AlCrZr$_{4}$N$_{2}$ (space group P$\bar{6}$m2, hexagonal) | DFT (r2SCAN) (remark: doubtful) | density of states within about 0.2 eV of the Fermi energy 0.993 states/eV per atom